DFT results

When a (001) slab of manganese disulfide (MnS₂) in Pa3̄, No. 205 (8.3 Å thick) is calculated with PBE, the workfunction is 4.8 eV. We ran r2SCAN+D3(BJ) on a neutral Mo-on-Nb antisite (Mo_Nb) in MoNbS₂Se₂ in P6̄m2, No. 187 (periodic cell with 24 atoms) and found that its average outward displacement of the defect's nearest neighbors is -0.034 Å and its displacement d_max of the most displaced host atom is 0.049 Å.